Computed values

diamond cubic Si (Fd-3m), Bi on Si's site next to interstitial Si | r2SCAN | E_bind ((Bi(Si)-Si(i))^{•••} formed from Bi(Si)^{•} + Si(i)^{••}, positive means attraction): -0.64 eV | E_bind ((Bi(Si)-Si(i))^{•} formed from Bi(Si)^{•} + Si(i)^{×}, positive means attraction): -0.02 eV | E_bind ((Bi(Si)-Si(i))^{×} formed from Bi(Si)^{•} + Si(i)′, positive means attraction): 0.33 eV
Cd3BeTe4 (I-42m), (110) surface, ending in CdBeTe2 over Te and, on the other side, ending in Te over 2 Cd | r2SCAN+rVV10 | surface energy γ̄ (mean of top and bottom surfaces): 0.41 J m⁻² | half the trace of the mean surface stress tensor (tensile positive): 0.3 N/m